compound & space group & case & theory & result \\
\hline
CoIr$_{4}$La$_{2}$As$_{3}$ & P$\bar{4}$m2 & neutral Ar$_\text{i}$ center, 30-site supercell & PBEsol & DOS within ~0.4 eV of E$_{F}$ 0.636 states/eV per atom; spin polarisation of the electronic states near the Fermi level -12.94 %; total magnetic moment per cell 2.736 μ_B; largest local spin magnetic moment μ$_{spin}$ 1.078 μ_B \\
Al$_{2}$Rh$_{3}$Mo & P4/mmm & Cu$_\text{Rh}$ center (13-fold site), substitution level 1/12 & MS0 & DOS within ~0.4 eV of E$_{F}$ 0.409 states/eV per atom \\
Co$_{2}$MnGe & Fm$\bar{3}$m & Au$_\text{Ge}$ center, substitution level 1/8 & r2SCAN+rVV10 & DOS within ~0.4 eV of E$_{F}$ 0.435 states/eV per atom; spin polarisation of the electronic states near the Fermi level 25.03 %; total magnetic moment per cell 42.97 μ_B; largest local spin magnetic moment μ$_{spin}$ 3.341 μ_B \\
Ni$_{4}$PtZr & F$\bar{4}$3m & - & HISS & DOS within ~0.4 eV of E$_{F}$ 0.510 states/eV per atom \\
Al$_{5}$Ni$_{2}$Pt$_{2}$Ru & P4mm & Sn$_\text{Al}$ center (site 2 of 5), 4% Sn substitution & LDA & DOS within ~0.4 eV of E$_{F}$ 0.373 states/eV per atom \\
Pb$_{3}$NiY$_{5}$ & P6$_{3}$/mcm & Co$_\text{Ni}$ center, substitution level 1/4 & r2SCAN+rVV10 & DOS within ~0.4 eV of E$_{F}$ 0.629 states/eV per atom \\
AgPd$_{4}$Ti$_{3}$ & Pmma & Au$_\text{Pd}$ center (site 2 of 2), substitution level 1/16 & PBEsol & DOS within ~0.4 eV of E$_{F}$ 0.884 states/eV per atom; spin polarisation of the electronic states near the Fermi level 4.20 %; total magnetic moment per cell 2.841 μ_B; largest local spin magnetic moment μ$_{spin}$ 0.326 μ_B \\
CrPdAu2 & P4/mmm & neutral Pd-on-Au antisite, 32-atom cell & PBEsol & DOS within ~0.4 eV of E$_{F}$ 0.708 states/eV per atom; spin polarisation of the electronic states near the Fermi level 82.07 %; total magnetic moment per cell 32.12 μ_B; largest local spin magnetic moment μ$_{spin}$ 3.569 μ_B \\
Ru$_{2}$Ti$_{3}$ & P4/mmm & neutral Ti$_\text{Ru}$ center (site 2 of 2), 40-site supercell & HSE06 & DOS within ~0.4 eV of E$_{F}$ 0.463 states/eV per atom \\
Ti$_{2}$MgC & R3m & - & HSE06 & DOS within ~0.4 eV of E$_{F}$ 0.488 states/eV per atom \\
TiIr5 & Cmmm & - & r2SCAN & DOS within ~0.4 eV of E$_{F}$ 0.771 states/eV per atom \\
PdTeI & P4$_{2}$/mmc & - & optPBE-vdW & DOS within ~0.4 eV of E$_{F}$ 0.547 states/eV per atom \\
AlY$_{3}$N & Pm$\bar{3}$m & Pb$_\text{Al}$ center, substitution level 1/7 & LDA & DOS within ~0.4 eV of E$_{F}$ 0.409 states/eV per atom \\
B8 AlP & - & Pd$_\text{Al}$ center, substitution level 1/24 & BLYP & DOS within ~0.4 eV of E$_{F}$ 0.176 states/eV per atom \\
La2Ni3ZnSi4 & P-4m2 & neutral Si-on-Ni antisite (4-fold site), 30-atom cell & r2SCAN & DOS within ~0.4 eV of E$_{F}$ 0.334 states/eV per atom \\
Co$_{2}$Ca$_{2}$GeN & Immm & - & PBEsol & DOS within ~0.4 eV of E$_{F}$ 0.533 states/eV per atom \\
Ta2PdSe6 & C2/m & neutral Ta vacancy, 27-atom cell & HSE06 & DOS within ~0.4 eV of E$_{F}$ 0.160 states/eV per atom \\
Ni$_{4}$SrSbAs$_{2}$ & P4/mmm & neutral H$_\text{i}$ center, 32-site supercell & HSE06 & DOS within ~0.4 eV of E$_{F}$ 0.416 states/eV per atom \\
Al$_{2}$Pd$_{5}$U & I4/mmm & Sn$_\text{Al}$ center, 12.5% Sn substitution & PBEsol & DOS within ~0.4 eV of E$_{F}$ 1.006 states/eV per atom; spin polarisation of the electronic states near the Fermi level 73.82 %; total magnetic moment per cell 8.392 μ_B; largest local spin magnetic moment μ$_{spin}$ 1.931 μ_B \\
Ir$_{5}$Cr & P4/mmm & - & HSE06 & DOS within ~0.4 eV of E$_{F}$ 0.675 states/eV per atom \\
Pt$_{2}$Sn$_{2}$VSe$_{10}$ & P$\bar{3}$m1 & neutral vanadium interstitial, 45-site supercell & LDA & DOS within ~0.4 eV of E$_{F}$ 0.434 states/eV per atom; spin polarisation of the electronic states near the Fermi level 46.58 %; total magnetic moment per cell 6.684 μ_B; largest local spin magnetic moment μ$_{spin}$ 1.752 μ_B \\
Al$_{3}$Ir$_{2}$ & P$\bar{3}$m1 & neutral Al$_\text{i}$ center, 45-site supercell & SCAN+rVV10 & DOS within ~0.4 eV of E$_{F}$ 0.455 states/eV per atom \\
L12 Pd$_{3}$Y & Pm$\bar{3}$m & neutral V$_\text{Pd}$ center, 32-site supercell & HISS & DOS within ~0.4 eV of E$_{F}$ 0.237 states/eV per atom \\
MoNbCr$_{2}$N$_{4}$ & P3m1 & neutral V$_\text{Cr}$ center (site 2 of 2), 32-site supercell & PBEsol & DOS within ~0.4 eV of E$_{F}$ 0.460 states/eV per atom; spin polarisation of the electronic states near the Fermi level -5.11 %; total magnetic moment per cell 2.261 μ_B; largest local spin magnetic moment μ$_{spin}$ 0.669 μ_B \\